Calculated properties

We ran HSE06 hybrid DFT on a sulfur substitutional on oxygen (S$_{\mathrm{O}}$) (site 4 of 4) in monoclinic Ti$_{3}$GeO$_{8}$ (space group P2, #3) (1 in 32) (remark: doubtful: the cell isn't fully relaxed) and found that its calculated largest eigenvalue gap in the neighborhood of the Fermi level is 2.907 eV and its calculated highest occupied to lowest unoccupied eigenvalue gap is 2.907 eV.

When a hafnium substitutional on copper (Hf$_{\mathrm{Cu}}$) in orthorhombic Sr$_{2}$CuO$_{3}$ (space group Immm, #71) (1 in 5) is calculated with AM05, the electronic DOS in a window of about ±0.4 eV centered on the Fermi energy is 0.243 states/eV per atom.

We ran rev-vdW-DF2 on monoclinic BiSb$_{7}$S$_{12}$ (space group Pm, #6) and found that its calculated energy gap is 1.2 eV.

We ran HSE06 hybrid DFT on the (110) tetragonal Sc$_{3}$Rh$_{2}$Al surface (space group P4/mmm, #123) (6.8 Å film) (remark: doubtful) and found that its electronic DOS in a window of about ±0.2 eV centered on the Fermi energy is 0.504 states/eV per atom.

When the (10-10) hexagonal Ca$_{2}$Pd surface (space group P-62m, #189) (20.5 Å film) is calculated with HSE06 hybrid DFT, the calculated energy gap is 0.0 eV.

When a gallium substitutional on germanium (Ga$_{\mathrm{Ge}}$) (site 1 of 3) in orthorhombic La$_{2}$Pd$_{3}$AgGe$_{4}$ (space group C222, #21) (1 in 12) is calculated with DFT (PBEsol), the electronic DOS in a window of about ±0.4 eV centered on the Fermi energy is 0.490 states/eV per atom.

When the (010) orthorhombic Hf$_{4}$TiC$_{2}$N$_{3}$ surface (space group Immm, #71) (9.0 Å film) is calculated with r2SCAN meta-GGA, the surface formation energy is 1.6 J/m².

When the (100) tetragonal Ta$_{2}$VSi$_{2}$ surface (space group P4/mbm, #127) (6.4 Å film) is calculated with DFT (PBEsol), the surface formation energy is 2.9 J/m².

Measurements on undoped BaTiO3 (tetragonal, P4mm) find a band gap of 3.26 eV (298 K). We ran DD-r²SCANH on a neutral hydrogen interstitial (H$_{\mathrm{i}}$) in monoclinic BaTiO$_{3}$ (space group C2/m, #12) (30-atom cell) and found that its calculated largest eigenvalue gap in the neighborhood of the Fermi level is 3.643 eV, its calculated highest occupied to lowest unoccupied eigenvalue gap is 2.890 eV, its cell spin magnetic moment is 1 μB and its highest spin magnetic moment among all atomic sites is 0.651 μB.

When Hg substituting for Al in LiAlSi2O6 (space group C222) (1 in 4) is calculated with DD-RSH-CAM, the calculated largest eigenvalue gap in the neighborhood of the Fermi level is 4.594 eV, the calculated highest occupied to lowest unoccupied eigenvalue gap is 2.989 eV, the cell spin magnetic moment is 1 μB and the highest spin magnetic moment among all atomic sites is 0.276 μB.

We ran HISS on orthorhombic Ca$_{2}$AgGa$_{5}$ (space group Cmcm, #63) and found that its calculated energy gap is 0.0 eV.

When the (110) surface of Al3PAs2 (space group Cmc21) (11.9 Å film) is calculated with HSE06 hybrid DFT, the calculated energy gap is 2.4 eV.

We ran DFT (PBEsol) on a (001) film of Au2Ag8Zn (about 12 Å thick (on the ordered crystal's own axes), with Cu for the outermost Ag) and found that its electronic DOS in a window of about ±0.2 eV centered on the Fermi energy is 0.277 states/eV per atom.

When a bromine substitutional on selenium (Br$_{\mathrm{Se}}$) (site 2 of 3) in triclinic Rb$_{2}$Sb$_{2}$SSe$_{3}$ (space group P1, #1) (1 in 12) is calculated with HSE06 hybrid DFT, the a is 6.791 angstrom, the unit-cell edge length b is 7.057 angstrom, the cell length c is 7.139 angstrom and the per-atom volume change ΔV/V$_{0}$ is 0.074 %.

We ran DFT (PBEsol) on the (001) orthorhombic ordered Si$_{0.5}$Sn$_{0.5}$ surface (space group Fmmm, #69) (16.4 Å film, hydrogen-capped) and found that its WF is 4.1 eV.

We ran DFT (PBEsol) on tetragonal Sc$_{4}$ZrAg$_{5}$ (space group P4/mmm, #123) (remark: without LO-TO splitting) and found that its top zone-centre optical mode is 221 1/cm.

When orthorhombic Ag$_{2}$CdSiSe$_{2}$Te$_{2}$ (space group Fmm2, #42) is calculated with DFT-LDA (remark: doubtful: it includes the strain energy of another functional's geometry), the formation enthalpy is -0.2 eV/atom.

When Ta3MoZn8 (space group P3m1) is calculated with DFT (PBEsol), the electronic DOS in a window of about ±0.4 eV centered on the Fermi energy is 0.385 states/eV per atom.

When Hf4VS9Te (space group P3m1) is calculated with HISS, the highest spin magnetic moment among all atomic sites is 1.891 μB.

We ran MACE-MPA-0 (machine-learned potential) on a barium substitutional on cesium (Ba$_{\mathrm{Cs}}$) in hexagonal Cs$_{2}$AgAuTe$_{2}$ (space group P-6m2, #187) (1 in 8) and found that its ΔE$_{sub}$ is -0.9 eV.

When Al substituting for In in Y6PtIn2 (space group P-62m) (1 in 6) is calculated with r2SCAN meta-GGA, the a is 8.636 angstrom, the cell length c is 3.904 angstrom, the average distance from the dopant site to its 9 nearest neighbors is 3.249 angstrom and the per-atom volume change ΔV/V$_{0}$ is -0.818 %.

We ran r2SCAN meta-GGA on rhombohedral Sr$_{2}$Rh$_{3}$Zn (space group R-3m, #166) and found that its electronic DOS in a window of about ±0.4 eV centered on the Fermi energy is 0.828 states/eV per atom.

We ran r²SCAN+SOC on a cadmium substitutional on hafnium (Cd$_{\mathrm{Hf}}$) in orthorhombic HfCoSi (space group Pnma, #62) (1 in 8) and found that its electronic DOS in a window of about ±0.4 eV centered on the Fermi energy is 0.636 states/eV per atom.

When a radium substitutional on potassium (Ra$_{\mathrm{K}}$) (site 3 of 3) in trigonal K$_{2}$SO$_{3}$ (space group P-3m1, #164) (1 in 12) is calculated with HSE06 hybrid DFT (remark: doubtful: the cell's symmetry or starting geometry may have kept it from a lower structure), the calculated largest eigenvalue gap in the neighborhood of the Fermi level is 5.311 eV and the calculated highest occupied to lowest unoccupied eigenvalue gap is 0.000 eV.